YTi2Ir2, film, in (100) orientation,, approximately 8 Å thick, indexed in the ordered unit cell, with Co on the outermost Ir sites by HSE06 hybrid DFT => calculated band gap 0.00 eV
GaAl3N2P2 (P3m1) by HISS => calculated band gap 0.47 eV
SrRuIrSi2 (I-4m2), (100) surface plane, 10.4 Å thick by GGA-PBEsol => calculated band gap 0.00 eV
Cu2Sn3, film, in (0001) orientation,, ca. 8 Å thick, outermost copper exchanged for silver by OFR2 => calculated band gap 0.00 eV
Li2CdSb (Fm-3m), (110) surface, 9.5 Å film by MS-PBEl => calculated band gap 0.00 eV
Li5CuO4 (P-1), (100) surface plane, 13.2 Å thick by HISS => calculated band gap 3.40 eV
Cu2AsCl (P3m1), (11-20) surface plane, 8.3 Å thick by r2SCAN meta-GGA => calculated band gap 0.00 eV
CaMgAuAl (C2/m), (100) surface plane, 10.3 Å thick by r2SCAN meta-GGA => calculated band gap 0.00 eV